Relaxed structures from a DFT study of interstitial Li at the C core of the 90° Shockley partial in SiC (F-43m)

They can include metastable forms and reference structures, such as a clean host or a free molecule. Learned potentials proposed many of the starting structures, and made any amorphous part.

The defect in the dipole's cell (C288LiSi288, charge +3), relaxed in r2SCAN:
577
Lattice="15.0888 -15.1411 0.0158 16.9147 15.1411 -0.0209 0 0 12.3218" pbc="T T T"
C 8.444 -7.882 0.015
C 15.645 -5.362 0.003
C 20.928 -5.381 0.004
Si 22.7 -4.789 0.021
Si 6.603 -4.705 0.009
C 22.752 -2.902 0.023
C 27.851 -2.916 0.007
C 6.53 -2.807 0.004
C 12.188 -2.823 0.001
Si 2.884 -2.203 0.008
Si 14.03 -2.201 0.001
C 2.638 -0.31 0.021
C 14.279 -0.314 0.003
Si 0.82 0.326 -0.002
Si 6.046 0.374 0.025
C 16.272 2.212 -0.005
C 27.281 2.159 0.015
Si 29.057 2.834 -0.003
Si 12.826 2.904 -0.004
C 18.152 4.734 -0.002
C 23.551 4.679 0.022
C 12.864 4.765 0.003
Si 25.351 5.336 0.008
Si 14.631 5.381 0
Si 19.948 5.355 0.002
C 9.342 7.244 -0.004
C 14.637 7.256 0.003
C 19.967 7.253 0
Si 11.107 7.854 0.018
Si 16.403 7.888 -0.002
Si 21.755 7.884 0.005
C 11.085 9.716 0.045
C 16.368 9.775 -0.005
C 21.734 9.788 -0.006
Si 12.832 10.353 0.004
Si 18.132 10.406 -0.009
C 18.04 12.299 -0.017
Si 14.478 12.904 -0.017
Si 10.934 0.507 0.106
Si 23.54 2.756 0.064
Si 24.522 -2.347 0.18
C 25.063 -0.52 0.646
Si 8.784 0.518 1.198
C 26.598 -0.499 1.321
C 13.062 -12.935 1.546
Si 14.822 -12.292 1.549
C 14.743 -10.405 1.546
C 20.034 -10.366 1.53
Si 16.508 -9.767 1.545
C 11.132 -7.887 1.546
C 16.493 -7.883 1.543
C 21.778 -7.881 1.538
Si 12.932 -7.254 1.546
Si 23.548 -7.292 1.549
Si 18.263 -7.249 1.542
C 12.966 -5.352 1.546
C 18.292 -5.368 1.541
C 7.551 -5.302 1.545
Si 20.067 -4.753 1.544
Si 9.367 -4.672 1.51
Si 14.773 -4.731 1.544
C 20.147 -2.869 1.537
C 14.875 -2.837 1.545
C 9.405 -2.735 1.457
Si 11.324 -2.165 1.525
Si 16.694 -2.206 1.536
C 22.168 -0.383 1.486
C 16.928 -0.318 1.522
Si 18.756 0.312 1.495
Si 30.184 0.313 1.511
C 3.265 2.23 1.531
C 13.639 2.224 1.538
C 18.957 2.2 1.524
C 8.447 2.32 1.471
Si 20.792 2.806 1.53
Si 4.982 2.913 1.513
Si 15.425 2.856 1.537
Si 10.203 2.954 1.529
C 15.493 4.739 1.539
C 20.846 4.709 1.539
C 26.246 4.666 1.537
C 10.219 4.795 1.538
Si 6.697 5.408 1.509
Si 11.991 5.385 1.543
Si 17.275 5.37 1.538
C 22.668 7.249 1.546
C 17.291 7.26 1.539
Si 13.751 7.874 1.545
Si 19.072 7.889 1.538
C 13.717 9.751 1.547
C 19.044 9.786 1.534
Si 15.467 10.394 1.535
Si 20.823 10.424 1.533
C 15.378 12.282 1.523
Si 17.117 12.928 1.522
C 16.904 14.821 1.514
Si 11.135 -9.803 1.551
Si 7.544 -7.236 1.557
C 23.544 -5.445 1.557
Si 25.296 -4.845 1.626
C 3.831 -2.816 1.553
Si 21.921 -2.275 1.553
Si 26.973 -2.337 1.557
Si 5.612 -2.159 1.565
C 5.339 -0.266 1.606
C 11.714 -0.295 1.583
Si 3.475 0.349 1.559
Si 13.49 0.342 1.551
Si 26.272 2.73 1.557
Si 22.652 5.326 1.564
C 11.99 7.244 1.554
C 25.27 -3.003 1.72
C 24.384 2.104 1.651
Si 23.909 0.23 1.884
C 9.088 -0.28 2.929
Si 8.591 -2.122 3.031
C 29.287 -0.336 3.01
Si 21.332 0.267 3.015
Si 27.411 0.264 2.965
Si 7.581 2.96 3.02
C 7.581 4.803 3.045
C 15.723 -12.926 3.087
Si 17.467 -12.279 3.089
C 12.054 -10.422 3.086
C 17.399 -10.4 3.085
Si 13.838 -9.78 3.085
Si 19.15 -9.755 3.08
C 8.443 -7.885 3.094
C 13.825 -7.886 3.084
C 19.134 -7.887 3.081
Si 15.61 -7.255 3.083
Si 20.896 -7.271 3.079
Si 10.238 -7.235 3.083
C 15.645 -5.365 3.082
C 20.904 -5.416 3.083
C 10.257 -5.305 3.071
Si 22.67 -4.847 3.09
Si 6.653 -4.65 3.091
Si 12.081 -4.709 3.084
Si 17.431 -4.736 3.081
C 22.675 -3.021 3.087
C 27.855 -2.904 3.103
C 12.158 -2.805 3.092
C 17.531 -2.848 3.078
C 6.65 -2.675 3.089
Si 2.873 -2.204 3.086
Si 14.02 -2.196 3.086
Si 19.322 -2.225 3.074
C 2.638 -0.309 3.086
C 14.277 -0.309 3.101
C 19.538 -0.336 3.053
Si 0.828 0.326 3.07
Si 16.098 0.327 3.076
Si 10.867 0.361 3.1
C 11.014 2.242 3.062
C 16.279 2.213 3.074
C 21.656 2.155 3.092
C 27.25 2.162 3.062
C 5.83 2.345 3.064
Si 18.084 2.844 3.069
Si 29.04 2.822 3.058
Si 12.792 2.864 3.075
C 12.846 4.738 3.082
C 18.157 4.736 3.075
C 23.546 4.68 3.124
Si 25.352 5.329 3.083
Si 9.345 5.406 3.073
Si 14.62 5.368 3.08
Si 19.955 5.358 3.078
C 14.63 7.247 3.083
C 9.34 7.254 3.081
C 19.978 7.263 3.077
Si 11.111 7.847 3.101
Si 16.398 7.883 3.079
Si 21.771 7.9 3.082
C 11.096 9.697 3.129
C 16.364 9.771 3.075
C 21.765 9.826 3.073
Si 12.832 10.356 3.094
Si 18.128 10.404 3.071
C 18.033 12.296 3.063
Si 14.472 12.915 3.055
Si 5.993 0.506 3.183
Si 23.53 2.759 3.179
Si 24.356 -2.354 3.267
C 23.838 -0.516 3.732
Si 8.131 0.523 4.283
C 22.297 -0.505 4.401
C 26.738 -0.379 4.548
C 13.048 -12.938 4.618
Si 14.815 -12.296 4.623
C 14.739 -10.408 4.626
C 20.034 -10.364 4.628
Si 11.153 -9.779 4.625
Si 16.506 -9.77 4.625
C 11.142 -7.873 4.621
C 16.49 -7.886 4.624
C 21.78 -7.879 4.62
Si 18.26 -7.253 4.621
Si 23.549 -7.281 4.636
Si 7.543 -7.237 4.633
Si 12.937 -7.248 4.623
C 12.97 -5.351 4.62
C 18.287 -5.376 4.622
C 23.547 -5.429 4.642
C 7.551 -5.305 4.631
Si 20.06 -4.768 4.621
Si 9.365 -4.674 4.624
Si 14.775 -4.731 4.621
C 20.132 -2.894 4.618
C 3.817 -2.83 4.621
C 14.878 -2.84 4.621
C 9.401 -2.737 4.625
Si 21.903 -2.333 4.608
Si 26.964 -2.274 4.63
Si 5.588 -2.163 4.625
Si 11.294 -2.164 4.649
Si 16.693 -2.206 4.617
C 16.922 -0.319 4.615
Si 3.428 0.347 4.635
Si 13.443 0.346 4.641
Si 18.729 0.316 4.595
Si 30.159 0.31 4.568
C 3.261 2.231 4.617
C 13.632 2.223 4.618
C 18.943 2.205 4.612
C 8.438 2.322 4.557
Si 20.77 2.82 4.614
Si 26.342 2.812 4.624
Si 4.981 2.917 4.621
Si 10.197 2.916 4.596
Si 15.423 2.852 4.614
C 15.492 4.737 4.619
C 20.838 4.719 4.623
C 26.282 4.712 4.617
C 10.216 4.772 4.609
Si 22.644 5.34 4.643
Si 6.7 5.408 4.596
Si 11.987 5.376 4.624
Si 17.275 5.367 4.616
C 11.989 7.237 4.637
C 17.291 7.257 4.617
C 22.665 7.257 4.627
Si 13.75 7.869 4.626
Si 19.071 7.885 4.617
C 13.72 9.744 4.627
C 19.041 9.781 4.611
Si 15.467 10.396 4.614
Si 20.819 10.416 4.611
C 15.376 12.287 4.602
Si 17.116 12.929 4.6
C 16.898 14.824 4.581
Si 25.304 -4.83 4.681
C 25.282 -2.977 4.736
C 5.205 -0.288 4.673
C 11.572 -0.274 4.688
C 24.561 2.141 4.736
Si 24.99 0.258 4.941
C 7.828 -0.289 5.998
Si 21.487 0.258 6.03
Si 8.326 -2.156 6.104
Si 19.33 -2.224 6.148
C 19.617 -0.339 6.095
C 29.367 -0.338 6.127
Si 16.087 0.326 6.15
Si 27.572 0.266 6.079
C 21.685 2.155 6.133
C 27.283 2.165 6.149
C 5.876 2.258 6.146
Si 29.06 2.836 6.145
Si 7.585 2.946 6.108
C 7.58 4.793 6.13
Si 9.346 5.394 6.148
C 18.039 12.299 6.143
Si 14.476 12.906 6.142
C 15.716 -12.926 6.167
Si 17.461 -12.278 6.17
C 12.06 -10.412 6.168
C 17.398 -10.396 6.166
Si 13.842 -9.774 6.167
Si 19.149 -9.739 6.161
C 8.443 -7.881 6.174
C 13.826 -7.881 6.165
C 19.139 -7.87 6.162
Si 15.61 -7.253 6.164
Si 20.907 -7.253 6.161
Si 10.243 -7.242 6.162
C 15.644 -5.362 6.164
C 20.928 -5.382 6.165
C 10.272 -5.329 6.152
Si 22.701 -4.79 6.18
Si 6.603 -4.705 6.17
Si 12.091 -4.719 6.161
Si 17.431 -4.735 6.161
C 22.752 -2.903 6.181
C 27.849 -2.913 6.168
C 6.53 -2.807 6.165
C 12.188 -2.823 6.162
C 17.532 -2.845 6.158
Si 2.883 -2.203 6.168
Si 14.03 -2.202 6.162
C 2.638 -0.31 6.181
C 14.279 -0.315 6.163
Si 0.82 0.326 6.155
Si 6.046 0.374 6.186
C 16.272 2.212 6.156
C 11.061 2.343 6.152
Si 18.076 2.845 6.15
Si 23.537 2.76 6.209
Si 12.826 2.904 6.157
C 18.151 4.734 6.158
C 23.549 4.681 6.185
C 12.864 4.764 6.164
Si 25.35 5.338 6.154
Si 14.631 5.381 6.161
Si 19.947 5.356 6.16
C 9.342 7.244 6.157
C 14.637 7.256 6.165
C 19.967 7.253 6.16
Si 11.107 7.854 6.179
Si 16.403 7.888 6.158
Si 21.755 7.884 6.164
C 11.084 9.716 6.207
C 16.368 9.775 6.154
C 21.734 9.788 6.155
Si 12.831 10.355 6.165
Si 18.132 10.406 6.151
Si 24.524 -2.337 6.323
Si 10.934 0.507 6.268
C 25.048 -0.508 6.749
Si 8.784 0.518 7.358
C 26.592 -0.485 7.483
C 9.405 -2.736 7.618
C 22.125 -0.397 7.639
C 8.447 2.32 7.632
C 13.058 -12.936 7.705
Si 14.822 -12.291 7.709
C 14.742 -10.405 7.707
C 20.034 -10.366 7.691
Si 11.144 -9.794 7.708
Si 16.508 -9.767 7.706
C 11.133 -7.883 7.706
C 16.493 -7.884 7.704
C 21.778 -7.88 7.699
Si 12.934 -7.252 7.706
Si 23.548 -7.29 7.71
Si 7.545 -7.236 7.717
Si 18.262 -7.25 7.703
C 12.966 -5.351 7.707
C 18.291 -5.37 7.702
C 23.544 -5.444 7.718
C 7.551 -5.302 7.706
Si 20.064 -4.757 7.704
Si 9.367 -4.672 7.671
Si 14.773 -4.731 7.705
C 20.141 -2.874 7.697
C 3.831 -2.816 7.714
C 14.875 -2.837 7.706
Si 21.911 -2.291 7.709
Si 26.967 -2.332 7.714
Si 5.612 -2.159 7.726
Si 11.325 -2.165 7.686
Si 16.693 -2.206 7.697
C 11.714 -0.296 7.744
C 16.927 -0.318 7.683
Si 3.475 0.349 7.719
Si 13.491 0.341 7.712
Si 18.752 0.312 7.655
Si 30.194 0.314 7.661
C 3.265 2.23 7.692
C 13.64 2.224 7.699
C 18.953 2.199 7.684
Si 20.783 2.807 7.684
Si 26.314 2.779 7.659
Si 4.982 2.913 7.674
Si 15.425 2.855 7.697
Si 10.203 2.954 7.69
C 15.493 4.738 7.7
C 20.844 4.709 7.699
C 26.25 4.682 7.692
C 10.219 4.796 7.699
Si 22.648 5.332 7.72
Si 6.698 5.409 7.67
Si 11.991 5.386 7.704
Si 17.275 5.37 7.698
C 11.99 7.245 7.716
C 17.292 7.26 7.699
C 22.667 7.251 7.707
Si 13.751 7.875 7.706
Si 19.072 7.889 7.698
C 13.717 9.752 7.708
C 19.044 9.786 7.694
Si 15.468 10.392 7.695
Si 20.823 10.424 7.694
C 15.38 12.28 7.682
Si 17.119 12.927 7.681
C 16.908 14.821 7.674
Si 25.294 -4.84 7.784
C 5.339 -0.266 7.767
C 24.367 2.103 7.807
C 25.266 -2.994 7.873
Si 23.84 0.19 7.949
C 9.088 -0.28 9.09
Si 27.497 0.224 9.132
C 15.721 -12.926 9.248
Si 17.466 -12.279 9.25
C 12.052 -10.423 9.247
C 17.398 -10.4 9.246
Si 13.839 -9.78 9.246
Si 19.15 -9.755 9.241
C 13.825 -7.887 9.245
C 19.134 -7.887 9.242
Si 15.61 -7.255 9.244
Si 20.897 -7.271 9.241
Si 10.239 -7.234 9.244
C 15.645 -5.365 9.243
C 20.905 -5.415 9.244
C 10.257 -5.305 9.232
Si 12.081 -4.708 9.246
Si 17.431 -4.736 9.242
C 22.676 -3.017 9.247
C 17.531 -2.848 9.239
Si 2.874 -2.204 9.247
Si 14.02 -2.196 9.247
Si 19.321 -2.226 9.237
Si 8.591 -2.122 9.192
C 2.639 -0.309 9.246
C 19.535 -0.336 9.215
C 29.32 -0.346 9.174
Si 0.831 0.326 9.23
Si 16.098 0.327 9.239
Si 21.322 0.267 9.183
C 11.014 2.242 9.223
C 16.278 2.212 9.235
C 27.241 2.156 9.217
C 5.83 2.345 9.225
Si 18.083 2.843 9.23
Si 29.044 2.823 9.219
Si 12.793 2.864 9.236
Si 7.581 2.96 9.181
C 12.846 4.738 9.243
C 18.157 4.735 9.236
C 7.582 4.803 9.206
Si 25.353 5.33 9.246
Si 9.345 5.407 9.234
Si 14.621 5.367 9.24
Si 19.954 5.359 9.24
C 14.631 7.247 9.244
C 9.34 7.255 9.242
C 19.977 7.264 9.238
Si 16.399 7.883 9.239
Si 21.77 7.901 9.243
C 16.364 9.771 9.236
C 21.765 9.826 9.234
Si 18.128 10.404 9.232
C 18.034 12.296 9.223
Si 14.481 12.901 9.217
C 8.443 -7.888 9.255
Si 22.67 -4.846 9.251
Si 6.653 -4.651 9.252
C 27.854 -2.897 9.262
C 12.158 -2.805 9.253
C 6.65 -2.675 9.25
C 14.277 -0.309 9.262
Si 10.867 0.361 9.26
Si 5.993 0.506 9.344
Li 25.413 1.225 9.251
C 21.642 2.157 9.251
Si 23.482 2.781 9.333
C 23.543 4.685 9.285
Si 11.11 7.85 9.261
C 11.094 9.702 9.289
Si 12.831 10.358 9.254
Si 24.358 -2.352 9.423
C 23.854 -0.505 9.886
Si 8.131 0.524 10.443
C 22.307 -0.496 10.56
C 26.733 -0.37 10.71
Si 30.174 0.311 10.741
C 8.439 2.323 10.718
C 16.904 14.823 10.744
C 13.042 -12.939 10.781
Si 14.815 -12.296 10.786
C 14.738 -10.408 10.787
C 20.034 -10.363 10.789
Si 11.158 -9.774 10.79
Si 16.506 -9.77 10.786
C 11.143 -7.872 10.783
C 16.49 -7.886 10.785
C 21.78 -7.878 10.782
Si 18.26 -7.252 10.782
Si 23.549 -7.28 10.797
Si 7.544 -7.238 10.796
Si 12.939 -7.247 10.784
C 12.971 -5.35 10.781
C 18.288 -5.374 10.783
C 23.546 -5.426 10.804
C 7.551 -5.306 10.792
Si 20.061 -4.766 10.782
Si 25.303 -4.827 10.843
Si 9.365 -4.674 10.785
Si 14.776 -4.731 10.783
C 20.136 -2.891 10.779
C 3.817 -2.83 10.782
C 14.879 -2.839 10.782
C 9.401 -2.737 10.786
Si 21.907 -2.329 10.77
Si 26.964 -2.277 10.795
Si 5.588 -2.163 10.786
Si 11.294 -2.164 10.81
Si 16.694 -2.206 10.78
C 5.206 -0.288 10.834
C 11.572 -0.274 10.849
C 16.924 -0.318 10.778
Si 3.428 0.347 10.797
Si 13.443 0.346 10.803
Si 18.732 0.316 10.762
C 3.261 2.231 10.778
C 13.632 2.224 10.779
C 18.941 2.205 10.775
Si 20.764 2.822 10.782
Si 26.365 2.839 10.838
Si 4.981 2.917 10.782
Si 10.197 2.916 10.757
Si 15.423 2.852 10.776
C 15.492 4.736 10.78
C 20.837 4.72 10.785
C 26.284 4.721 10.783
C 10.216 4.772 10.769
Si 22.642 5.343 10.81
Si 6.7 5.408 10.757
Si 11.986 5.377 10.784
Si 17.275 5.367 10.777
C 11.989 7.239 10.797
C 17.291 7.257 10.778
C 22.665 7.257 10.789
Si 13.751 7.869 10.786
Si 19.071 7.885 10.778
C 13.72 9.744 10.787
C 19.041 9.781 10.772
Si 15.468 10.393 10.776
Si 20.819 10.416 10.773
C 15.379 12.284 10.764
Si 17.119 12.928 10.762
C 25.279 -2.971 10.9
C 24.573 2.127 10.901
Si 24.966 0.205 11.209
C 7.829 -0.289 12.159
Si 21.505 0.261 12.209
Si 27.579 0.265 12.249
C 15.716 -12.926 12.328
Si 17.461 -12.278 12.33
C 12.059 -10.413 12.33
C 17.399 -10.396 12.327
Si 13.841 -9.775 12.33
Si 19.149 -9.739 12.322
C 13.825 -7.881 12.326
C 19.14 -7.869 12.323
Si 15.61 -7.252 12.326
Si 20.907 -7.252 12.322
Si 10.243 -7.243 12.325
C 10.272 -5.329 12.313
Si 12.091 -4.72 12.323
Si 17.433 -4.734 12.323
C 17.535 -2.844 12.319
Si 8.326 -2.156 12.266
Si 19.334 -2.222 12.312
C 19.627 -0.338 12.259
C 29.37 -0.34 12.287
Si 16.088 0.326 12.312
C 21.688 2.158 12.293
C 5.876 2.258 12.306
C 11.06 2.343 12.313
Si 18.076 2.845 12.314
Si 7.585 2.946 12.269
C 7.58 4.793 12.291
Si 9.346 5.394 12.309
